Computed values

Sc2CN (space group P4/mmm, tetragonal)
functional: r2SCAN+SOC
remark: doubtful: it includes the strain energy of another functional's geometry
heat of formation: -1.22 eV per atom

PbSn3O4 (space group Cm, monoclinic)
functional: DFT (PBE)
electron effective mass: 0.28 m_0